Computed values

r²SCAN run on Mn3Ga2Al2 (C2/m) finished: B0 = 99 GPa
r²SCAN run on CaB4 (Pnma) finished: B0 = 153 GPa
r²SCAN run on Ta₄MoFe (P4/mmm, tetragonal) finished: B0 = 219 GPa
r²SCAN run on V₆NiGe (Pm-3, cubic) finished: B0 = 200 GPa
r2SCAN+rVV10 run on K2Cu2Te5 (Cmcm) finished: B0 = 28 GPa
r²SCAN run on L12 MnNi₃ (Pm-3m, cubic) finished: B0 = 190 GPa
r²SCAN run on ordered Cu₂Sn₀.₅Ge₀.₅ (Cmcm, orthorhombic) finished: B0 = 119 GPa
r²SCAN run on Ti₃Fe (Immm, orthorhombic) finished: B0 = 120 GPa
r²SCAN run on BaZn₂Sb₂ (Pnma, orthorhombic) finished: B0 = 46 GPa
r2SCAN+U run on Y₆Cu₁₁O₂₄ (P-1, triclinic) finished: B0 = 155 GPa
r²SCAN run on Y₂Pd₂Al (Immm, orthorhombic) finished: B0 = 101 GPa
r2SCAN+U run on Sr₄Cu₂O₇ (C2/m, monoclinic) finished: B0 = 77 GPa